Compound, Space group, Functional, Remark, Mixing enthalpy with respect to P4/mmm Sc₃MnRu₂ and P4/mmm Hf₃MnRu₂ [meV atom⁻¹]
Hf5 Mn2 Ru4 Sc1, "I4/mmm, #139", vdW-DF2, doubtful: it includes the strain energy of another functional's geometry, -8.162